With HSE, we obtain for C19H14F3N3 (P-1) a calculated minimum vertical gap between the valence and conduction bands of 2.89 eV and a calculated SOC-corrected band gap of 2.84 eV.
Calculations on triclinic Zn4Al3 (#2) with r²SCAN yield a Re εr at 633 nm wavelength of -16 and an optical dielectric constant (imaginary part, 633 nm) of 19.
Calculations on YbIrSi (Pnma) with r²SCAN yield a ħω_p of 1.29 eV, a Fermi velocity vF (rms) of 0.75 ×10⁵ m/s, an interconnect figure of merit ρλ of 29.6 ×10⁻¹⁶ Ω m², a ħω_p,min of 1.01 eV, a largest principal value of ωp of 1.68 eV and a product of resistivity and electron mean free path along the most favourable axis of 19.9 ×10⁻¹⁶ Ω m².
With r²SCAN+rVV10, we obtain for monoclinic K2TlPaS4 (#10) an electron effective mass me* along the b direction of 3.6 m0.